Calculated properties

We ran GGA-PBEsol on Pb substituting for Sb in Pd6SiSb2 [P31m] (1 in 12) and found that its electronic density of states near the Fermi level (within about 0.4 eV) is 0.313 states/eV per atom.
When a substitutional Mo impurity at the Hf site (4-fold site) in Ti6Hf2C5 [Cm, No. 8] (site fraction 1/4) is calculated with optB88-vdW, the electronic density of states near the Fermi level (within about 0.4 eV) is 0.487 states/eV per atom.
We ran HSE on neutral Au on the In site (9-fold site) in In2AuNi3 [P-6m2, No. 187] (36 atoms per supercell) and found that its electronic density of states near the Fermi level (within about 0.4 eV) is 0.460 states/eV per atom.
We ran HSE on CrTi3C4 [R-3m, No. 166] and found that its electronic density of states near the Fermi level (within about 0.4 eV) is 0.201 states/eV per atom, its electron spin polarization in an energy window around EF is 50.89 % and its highest spin magnetic moment among all atomic sites is 2.180 μ_B.
We ran HSE on a substitutional Rb impurity at the Ba site (12-fold site) in AuCaBa2 [R3m, No. 160] (x_Rb = 12.5%) and found that its electronic density of states near the Fermi level (within about 0.4 eV) is 0.916 states/eV per atom.
When Ag3Y3Cd4Mg2 [Imm2, No. 44] is calculated with optB88-vdW, the electronic density of states near the Fermi level (within about 0.4 eV) is 0.462 states/eV per atom.
We ran LAK on Ta2VSi2 [P4/mbm, No. 127] and found that its electronic density of states near the Fermi level (within about 0.4 eV) is 0.534 states/eV per atom.
When a substitutional Au impurity at the Ag site in AgTi4C3 [P63/mmc, No. 194] (x_Au = 16.7%) is calculated with r²SCAN, the electronic density of states near the Fermi level (within about 0.4 eV) is 0.425 states/eV per atom.
We ran HISS on AlFeGe [P42/mmc, No. 131] and found that its electronic density of states near the Fermi level (within about 0.4 eV) is 0.352 states/eV per atom.
We ran r2SCAN-L on Bi3Pd12Zr [P4/mmm, No. 123] and found that its electronic density of states near the Fermi level (within about 0.4 eV) is 0.523 states/eV per atom.
When VLiRb2Cl6 [R-3m, No. 166] is calculated with LDA, the electronic density of states near the Fermi level (within about 0.4 eV) is 0.404 states/eV per atom, the electron spin polarization in an energy window around EF is 100 % and the highest spin magnetic moment among all atomic sites is 1.961 μ_B.
When a substitutional Nb impurity at the vanadium site in V2NAs [P63/mmc, No. 194] (site fraction 1/16) is calculated with GGA-PBEsol, the electronic density of states near the Fermi level (within about 0.4 eV) is 0.737 states/eV per atom.
We ran GGA-PBEsol on a neutral Sr vacancy in SrCu4As2 [P42/mnm] (28-atom cell) and found that its electronic density of states near the Fermi level (within about 0.4 eV) is 0.320 states/eV per atom.
When a substitutional Zr impurity at the Ta site (next to 4 Mo and 10 Ta) in Mo2Ta5 [R-3m, No. 166] (x_Zr = 20%) is calculated with r²SCAN, the electronic density of states near the Fermi level (within about 0.4 eV) is 0.956 states/eV per atom.
We ran r²SCAN on Si substituting for Ga in Y2GaTe [C2/c] (1 in 10) and found that its electronic density of states near the Fermi level (within about 0.4 eV) is 0.531 states/eV per atom.
We ran r2SCAN+rVV10 on neutral Ni on the Fe site in Ni2Pt3Fe [Cmmm, No. 65] (36 atoms per supercell) and found that its electronic density of states near the Fermi level (within about 0.4 eV) is 0.788 states/eV per atom, its electron spin polarization in an energy window around EF is -57.18 %, its total magnetic moment per cell is 35.63 μ_B and its highest spin magnetic moment among all atomic sites is 3.441 μ_B.
When GaCu2Hf2 [P4/mbm, No. 127] is calculated with r2SCAN-L, the electronic density of states near the Fermi level (within about 0.4 eV) is 0.589 states/eV per atom.
We ran vdW-DF on IrBa8O2 [P-1, No. 2] and found that its electronic density of states near the Fermi level (within about 0.4 eV) is 0.589 states/eV per atom.
We ran r²SCAN on a substitutional Ti impurity at the Zr site in ZrScBa2O6 [Fm-3m, No. 225] (site fraction 1/4) (remark: doubtful) and found that its electronic density of states near the Fermi level (within about 0.4 eV) is 0.541 states/eV per atom, its total magnetic moment per cell is 3.983 μ_B and its highest spin magnetic moment among all atomic sites is 0.246 μ_B.
When a neutral O interstitial in VNi14Ge [P4/mmm] (32-atom cell) is calculated with rVV10, the electronic density of states near the Fermi level (within about 0.4 eV) is 1.369 states/eV per atom, the electron spin polarization in an energy window around EF is -29.56 %, the total magnetic moment per cell is 7.526 μ_B and the highest spin magnetic moment among all atomic sites is 0.494 μ_B.
When a neutral Ge vacancy defect (8-fold site) in Sc4Y2Ge3O2 [I4/mmm, No. 139] (33 atoms per supercell) is calculated with HSE, the electronic density of states near the Fermi level (within about 0.4 eV) is 0.509 states/eV per atom.
We ran LDA on Ti6Ni7Al16 [Fm-3m] and found that its electronic density of states near the Fermi level (within about 0.4 eV) is 0.440 states/eV per atom.
We ran LDA on Ti3Zr5N8 [P2/m, No. 10] and found that its electronic density of states near the Fermi level (within about 0.4 eV) is 0.377 states/eV per atom.
We ran r²SCAN on a neutral Zn vacancy defect (12-fold site) in Zn9Cu3Mg [P-1, No. 2] (26 atoms per supercell) and found that its electronic density of states near the Fermi level (within about 0.4 eV) is 0.226 states/eV per atom.